{"formula": "Co2RhGa4", "sg": "I4/mmm", "xc": "DFT-r2SCAN", "electrons per atom (filled shells, Co 3d)": 8.0, "band centre from the Fermi level (filled shells, Co 3d) [eV]": -2.12, "electrons per atom (filled shells, Rh 4d)": 8.4, "band centre from the Fermi level (filled shells, Rh 4d) [eV]": -3.36, "electrons per atom (filled shells, Ga 4s)": 1.0, "band centre from the Fermi level (filled shells, Ga 4s) [eV]": -7.64}
{"formula": "Sc2Rh5ZnSi2 (scandium rhodium zinc silicide)", "sg": "P4/mbm, #127", "xc": "DFT-r2SCAN", "states at the Fermi level per eV per atom of its element (Sc 3d)": 0.21, "states at the Fermi level per eV per atom of its element (Rh 4d)": 0.14, "states at the Fermi level per eV per atom of its element (Zn 3d)": 0.004, "states at the Fermi level per eV per atom of its element (Si 3p)": 0.084}
{"formula": "NaLaI4 (sodium lanthanum iodide)", "sg": "P2/m, #10", "xc": "r²SCAN+rVV10 shifted to the HSE06 gap", "refractive index at long wavelengths": 2.01, "electronic permittivity": 4.02, "refractive index at 589 nm": 2.09, "birefringence at long wavelengths": 0.069, "birefringence at 589 nm": 0.085, "Abbe number": 16}
{"formula": "CsGaThS4 (cesium gallium thorium sulfide)", "sg": "P2_1/m, #11", "xc": "r²SCAN+rVV10", "formation energy [eV per atom]": -1.69}
{"formula": "Ca2AgAu3Al4", "sg": "P-4m2", "xc": "DFT-r2SCAN", "formation energy [eV per atom]": -0.60}
{"formula": "Hf-V-Zn compound Hf4VZn3", "sg": "P4/mmm, #123", "xc": "DFT-r2SCAN", "mean Bader basin volume (Hf) [Å³]": 17.2, "mean Bader basin volume (V) [Å³]": 18.0, "mean Bader basin volume (Zn) [Å³]": 19.0}
{"formula": "tetragonal BiOI", "sg": "P4/nmm, #129", "xc": "r²SCAN+rVV10", "electron mass (in the ab plane) [m_e]": 0.21, "electron mass (along c) [m_e]": 15}
{"formula": "C7H9LiO9S", "sg": "P-1", "xc": "r²SCAN+rVV10 shifted to the HSE06 gap", "refractive index at 589 nm (along a)": 1.54, "refractive index at 589 nm (at 48° from b)": 1.81, "refractive index at 589 nm (at 35° from c)": 1.93}
{"formula": "CuAu5Si (copper gold silicide)", "sg": "P4/mmm, #123", "xc": "DFT-r2SCAN", "permittivity at 633 nm (ε1)": -15, "permittivity at 633 nm (ε2)": 9.3}
{"formula": "Sc-Mg-Rh compound Sc2Mg2Rh3", "sg": "R-3m, #166", "xc": "DFT-r2SCAN", "computed band gap [eV]": 0.00}
{"formula": "CaB2C6", "sg": "Fmm2", "xc": "DFT-HSE06", "computed band gap [eV]": 1.02}
{"formula": "ZnMnIn4S8 (zinc manganese indium sulfide)", "sg": "Cm, #8", "xc": "r²SCAN+rVV10", "bulk over shear modulus": 2.32, "longitudinal sound speed [km/s]": 4.09, "transverse sound speed [km/s]": 2.14, "mean sound speed [km/s]": 2.39, "Debye temperature [K]": 250, "minimum lattice thermal conductivity [W/(m K)]": 0.57}
{"formula": "Rb2U2VS6 (rubidium uranium vanadium sulfide)", "sg": "C2/m, #12", "xc": "r²SCAN+rVV10", "nearest neighbours (V–S) [Å]": 2.57, "nearest neighbours (U–S) [Å]": 2.70, "nearest neighbours (Rb–S) [Å]": 3.29}
{"formula": "Mn3Ta2Se8 (manganese tantalum selenide)", "sg": "Pbam, #55", "xc": "DFT-r2SCAN", "magnetic moment [μB per atom]": 0.69}
{"formula": "CaZn2Al2", "sg": "I4/mmm", "xc": "DFT-r2SCAN", "permittivity at 633 nm (ε1)": 3.8, "permittivity at 633 nm (ε2)": 24}
{"formula": "Rh-Pt-Ga compound RhPt8Ga6", "sg": "R-3, #148", "xc": "DFT-r2SCAN", "resistivity times mean free path along worst axis [×10⁻¹⁶ Ω m²]": 15.5}
{"formula": "UGeS", "sg": "P4/nmm", "xc": "DFT-r2SCAN", "field gradient Vzz (Ge) [×10²¹ V/m²]": -21.3, "field gradient's asymmetry (Ge)": 0.00, "quadrupole coupling size (Ge) [MHz]": 101, "highest NQR line (Ge) [MHz]": 16.8, "field gradient Vzz (S) [×10²¹ V/m²]": -0.93, "field gradient's asymmetry (S)": 0.00}
{"formula": "HgZn2Se3 (mercury zinc selenide)", "sg": "Cc, #9", "xc": "r²SCAN+rVV10", "mean Bader basin volume (Hg) [Å³]": 26.0, "mean Bader basin volume (Zn) [Å³]": 14.7, "mean Bader basin volume (Se) [Å³]": 30.3}
{"formula": "MgCu2-type BaRh2", "xc": "DFT-r2SCAN", "elastic constant (C11) [GPa]": 144, "elastic constant (C12) [GPa]": 85.9, "elastic constant (C44) [GPa]": 32.6}
{"formula": "(N2H5)2(C2N8)", "sg": "P-1, #2", "xc": "r²SCAN+rVV10", "electron effective mass [electron masses]": 5.60}
{"formula": "Tb-Zn compound Tb3Zn11", "sg": "Immm, #71", "xc": "DFT-r2SCAN", "mean Bader charge (Tb) [e]": 1.49, "mean Bader charge (Zn) [e]": -0.41}
{"formula": "Hf-Nb-Fe compound HfNb3Fe8", "sg": "P3m1, #156", "xc": "DFT-r2SCAN", "volume [Å³ per atom]": 13.9}
{"formula": "Mg-Zr-Ir-Pt compound MgZrIrPt", "sg": "I-4m2, #119", "xc": "DFT-r2SCAN", "resistivity times mean free path along worst axis [×10⁻¹⁶ Ω m²]": 71.3}
{"formula": "Nd(BF4)3", "sg": "P6_3/m, #176", "xc": "DFT-r2SCAN", "remark": "4f levels left out", "computed least direct gap [eV]": 8.71}
{"formula": "Ba4CaHf3O12", "sg": "Im-3m", "xc": "DFT-r2SCAN", "magnetisation [T]": 0.077, "spin polarisation at Fermi level [%]": -99}
{"formula": "YMnW2O8 (yttrium manganese tungsten oxide)", "sg": "P1, #1", "xc": "DFT-HSE06", "computed band gap [eV]": 1.70}
{"formula": "BaSn3S4 (barium tin sulfide)", "sg": "Cmcm, #63", "xc": "r²SCAN+rVV10", "electron effective mass [electron masses]": 0.30}
{"formula": "Hf6ZnSb2 (hafnium zinc antimonide)", "sg": "P-62m, #189", "xc": "DFT-r2SCAN", "field gradient Vzz (Zn) [×10²¹ V/m²]": -5.77, "field gradient's asymmetry (Zn)": 0.00, "quadrupole coupling size (Zn) [MHz]": 17.0, "highest NQR line (Zn) [MHz]": 5.11, "field gradient Vzz (Sb) [×10²¹ V/m²]": 2.30, "field gradient's asymmetry (Sb)": 0.00}
{"formula": "In3Sb5O12", "sg": "I-43m, #217", "xc": "DFT-r2SCAN", "field gradient Vzz (In) [×10²¹ V/m²]": -11.6, "field gradient's asymmetry (In)": 0.00, "quadrupole coupling size (In) [MHz]": 216, "highest NQR line (In) [MHz]": 36.1}
{"formula": "Mn-Au-Ga compound MnAu6Ga2", "sg": "C2/c, #15", "xc": "DFT-r2SCAN", "magnetic moment [μB per atom]": 0.50}
{"formula": "Hf2ZnN (hafnium zinc nitride)", "sg": "Cmcm, #63", "xc": "DFT-r2SCAN", "elastic constant (C44) [GPa]": 84.9, "elastic constant (C55) [GPa]": 114, "elastic constant (C66) [GPa]": 107}
{"formula": "Zr6C2O", "sg": "Pnnm, #58", "xc": "DFT-r2SCAN", "permittivity at 633 nm (ε1)": -0.15, "permittivity at 633 nm (ε2)": 14}